Simulation summary

Formula	Symmetry	Case	Theory	Remark	Result
In4Se3S	P3m1	+6.75% shear strain between [11-20] and [0001]	r2SCAN+D3(BJ)	-	strain energy per atom 3.027 meV per atom; shearing stress 0.415 GPa
PtVHfSe6	P3m1, trigonal	-	PBE+D3(BJ)	-	net magnetization 0.13 μB per atom
2H-tungsten diselenide	-	-0.5% biaxial strain parallel to (0001)	PBE+D3(BJ)	-	lowest ω_opt(Γ) (< 0 if imaginary) 27.12 cm⁻¹; orientationally averaged electronic relative permittivity ε_r,∞ 13.07
Ti2TaNbSi8	Cm	+1% uniaxial strain along [001]	r2SCAN+rVV10	-	density of states N(E) averaged over approximately E_F ± 0.4 eV 0.372 states/eV per atom
Ga5InAs6	R3, rhombohedral	-	GFN1-xTB (tight binding)	-	lowest ω_opt(Γ) (< 0 if imaginary) 39.93 cm⁻¹
BaCu3Ru4O12	Im-3	-	LAK	doubtful	atomic volume 11.0 Å³ per atom
ordered Ge0.5Si5.5C	R3m, rhombohedral	+1.2% biaxial strain parallel to (0001)	PBE	-	computed bandgap 0.00 eV
Cd4Pb2S3Se3	P3m1	-	r2SCAN	-	formation enthalpy -0.64 eV atom⁻¹